Simulation summary

Formula  Space group  Case  Method  Remark  Hole eff. mass (directional harmonic avg.) [m0]
ScTaO4  P-4m2  on the lattice of YTaO4  GGA-PBE  doubtful  1.860